Calculated properties

## Ba2LaAg5O6 (C2/m)
GGA-PBEsol results
mean distance from the O site to its first shell of neighbours: 2.441 Å

## monoclinic GaAgOSe (Pm)
GGA-PBEsol results
remark: doubtful: the result may have an error that comes from the set-up or the analysis
mean distance from the O site to its first shell of neighbours: 2.283 Å